Formula & System & Functional & Remark & Result \\
\hline
Si(111), with one H on each top Si atom & etch step (*Si)3Si• + COF2(g) → (*Si)3SiF + COF(g) (the dangling bond taking F from COF2), 1.15 nm² cell & HSE06-D3(BJ)//r2SCAN+rVV10 with a CCSD(T) cluster correction & not checked against measurements & adsorption energy ΔE_ads of the unreacted species (more negative = more strongly bound) -0.17 eV; reaction energy ΔE_r (free reactants → free products) -0.58 eV; ΔE_rxn from isolated reactants to adsorbed products (before desorption) -0.75 eV; desorption energy of the gas-phase product 0.17 eV \\
(101)-oriented α-cristobalite SiO2 with 4.9 single surface silanol groups per square nanometer & etch step (*O)3SiF + HBr(g) → (*O)2SiBrF + *OH (HBr breaking the Si-O back bond), supercell cross-section 1.63 nm² & HSE06-D3(BJ)//r2SCAN+rVV10 & not checked against measurements & adsorption energy ΔE_ads of the unreacted species (more negative = more strongly bound) -0.36 eV; E(product) − E(separated reactants) 0.83 eV; reaction energy from separated reactants to product at the most favorable site found 0.13 eV \\